{"formula": "AlB2-type VB₂", "sg": "P6/mmm", "case": "Ta_V center, 1 in every 8 substituted", "xc": "r²SCAN", "substitution energy E_sub [eV]": 0.48}
{"formula": "IrCoAl₂", "case": "slab cut parallel to the (110) plane, thickness of about 10 Å, with substitution of the outermost Al by Cu", "xc": "GGA-PBEsol", "electron work function [eV]": 5.06}